DFT results

double perovskite Ca3TeO6 was studied in r²SCAN, where its static dielectric constant ε0 equals 13.7.
Within r2SCAN+U+rVV10, orthorhombic Al2TiBr8 [Pnnm] is found to have a r.m.s. amplitude of vibration of bromine parallel to the a axis at 298 K of 0.152 angstrom, an RMS atomic displacement (Br, b axis, 298 K) of 0.164 angstrom and a 298 K rms displacement ⟨u_c²⟩^(1/2) of bromine atoms of 0.187 angstrom.
monoclinic Cu2HgGeSe3S [Cm] was studied in r2SCAN+SOC (remark: The undoped crystal's own electrons and holes change the coefficient by 10 μV/K or more up to 10¹⁹ per cm³ at 300 K, up to 10²⁰ at 600 K and up to 10²⁰ at 900 K, and the second set's often at heavier doping and lower temperature too. Those values, of which some even have their sign reversed, hang on the gap, and on giving electrons and holes the same relaxation time. r2SCAN usually makes a gap too narrow. HSE06 gives these bands a gap of 0.58 eV), where its intrinsic electron or hole concentration at 300 K equals 1.1e+18 cm^-3, its intrinsic electron or hole concentration at 600 K equals 5.9e+18 cm^-3 and its intrinsic electron or hole concentration at 900 K equals 1.8e+19 cm^-3.
Electrons in HgC12N6H8Br2 [P-1] was studied in HSE06+SOC, where its (S²σ/τ)_max at T = 300 K equals 8.0 ×10¹⁰ W/(m K² s), its (S²σ/τ)_max at T = 600 K equals 9.6 ×10¹⁰ W/(m K² s) and its (S²σ/τ)_max at T = 900 K equals 8.9 ×10¹⁰ W/(m K² s).